Computed values

r2SCAN+rVV10 run on TlK2Cs3Br6 in C2/m, #12 finished: calculated band-gap energy = 4.08 eV
HSE06 run on Pt5Rh2Fe in Fmmm, #69 finished: calculated band-gap energy = 0.00 eV